DFT results

* CuCoCl3 in C2/m: r²SCAN+U+rVV10 average Bader volume per Cu atom 14.6 Å^3, average Bader volume per Co atom 12.8 Å^3, average Bader volume per Cl atom 28.0 Å^3
* orthorhombic La₂YSe₄ in Cmcm: r²SCAN+rVV10 La 5d partial density of states at the Fermi level per eV per La atom 0.79, La 4f partial density of states at the Fermi level per eV per La atom 0.13, Y 4d partial density of states at the Fermi level per eV per Y atom 0.63, Se 4p partial density of states at the Fermi level per eV per Se atom 0.050
* Fe3TiSn2(PO4)6 in R3: r²SCAN+U shortest P–O bond length 1.52 Å, shortest Fe–O bond length 1.90 Å, shortest Ti–O bond length 1.92 Å, shortest Sn–O bond length 2.24 Å
* BaCu2Sn2 in P4/nmm: r2SCAN reflectance dip wavelength 520 nm, dip reflectivity R_dip 37 %